Computed values

| Crystal | Symmetry | System | Theory | Calculated electronic band gap [eV] |
|---|---|---|---|---|
| MgFe₂ | P6₃/mmc, No. 194 | - | HSE12 | 0.00 |
| InGa₃N₃As(010) surface | Cm, No. 8 | 7.0 Å film | HSE06 | 1.49 |
| Sn₂SiGeN₄ | Cm, No. 8 | - | DD-RSH-CAM | 1.38 |
| K₂Sn₃Te₅(100) surface | C2/m, No. 12 | 6.8 Å film | BEEF-vdW | 0.29 |
| Nb₂TaMo₆ | C2/m, No. 12 | - | HISS | 0.00 |
| dilead trioxide (Pb₂O₃) | P2₁/c, No. 14 | (001) slab, 14.4 Å film | LDA | 0.94 |
| lutetium oxide bromide (LuOBr) | R3̄m, No. 166 | freestanding sheet, 1 layer | HSE06+D3 | 5.16 |
| Mg₄ZnSn₃(110) surface | P4/mmm, No. 123 | 11.3 Å film | HISS | 0.00 |
| Co₄Se₅S₃ | R3, No. 146 | - | SCAN | 0.00 |
| KIrF6 | R-3m | - | PBEsol | 0.00 |
| La₃RhPt₂Sn₃(101̄0) surface | P6̄2m, No. 189 | 19.7 Å film | MS-PBEl | 0.00 |
| Hf₆In₂N | P3̄m1, No. 164 | - | HISS | 0.00 |